{"formula": "amorphous SiO2 with 4.1 OH per 100 Å² of surface", "case": "reaction [C2H5O]* + MoCl5 → Cl* + [C2H5O]MoCl4 at a full inhibitor layer of ethanol (bound by EtOH + OH* → C2H5O* + H2O; 3.4 per nm²), less one molecule per cell,, 1.45 nm² cell, gas at 10 Pa", "xc": "transition-state theory on r2SCAN+rVV10", "remark": "not checked against measurements; one patch of a glass that a learned potential made; the slab has a lower form; with estimated vibrations", "log10 of the prefactor of the reaction from the adsorbed state in s⁻¹ at 400 °C": 13.2, "log10(k/s⁻¹) from the adsorbed state at 400 °C": 2.5}
{"formula": "bare ruthenium(0001)", "case": "reaction SiMe3(NHSiMe3) → SiMe3* + NHSiMe3* (SiMe3(NHSiMe3) = hexamethyldisilazane), 1.01 nm² cell, gas at 10 Pa", "xc": "transition-state theory on r2SCAN+rVV10", "remark": "this method missed its lab check on sticking probabilities; from a constrained structure, not a true saddle; with estimated vibrations", "log10 of the prefactor of the reaction from the adsorbed state in s⁻¹ at 250 °C": 10.6, "log10(k/s⁻¹) from the adsorbed state at 250 °C": 8.6}
{"formula": "a-Si3N4 with 4.3 NH2/nm² and 4.3 NH/nm²", "case": "reaction RuO4 → RuO4* (in which the surface's Si-N bond parts) at a full inhibitor layer of hexafluoroacetylacetone (enol) (bound by Hhfac + NH2* → C5HO2F6* + NH3; 1.7 per nm²), 1.16 nm² cell, gas at 10 Pa", "xc": "transition-state theory on r2SCAN+rVV10", "remark": "not checked against measurements; a structure isn't fully relaxed; from a constrained structure, not a true saddle; its edge-sharing tetrahedra may be unusually reactive; one patch of a glass that a learned potential made; the slab has a lower form; with estimated vibrations", "log10 of the prefactor of the reaction from the adsorbed state in s⁻¹ at 250 °C": 12.3, "log10(k/s⁻¹) from the adsorbed state at 250 °C": -15.8}
{"formula": "bare W(110)", "case": "reaction C5H13O2Si* + H2 → C5H14O2Si + H* at a full inhibitor layer of trimethoxy(propyl)silane (bound by Si(nPr)(OMe)3 → SiC5H13O2* + CH2O* + ½ H2; 2.0 per nm²), 1.48 nm² cell, gas at 10 Pa", "xc": "transition-state theory on r2SCAN+rVV10", "remark": "this method missed its lab check on layers' densities and losses; a higher saddle may lie on the way; the reference surface relaxed to a lower form", "log10 of the prefactor of the reaction from the adsorbed state in s⁻¹ at 250 °C": 8.5, "log10(k/s⁻¹) from the adsorbed state at 250 °C": 11.1, "log10(k_rev/s⁻¹) at 250 °C": 12.3, "log10 of the reactive sticking probability at 250 °C": -7.8}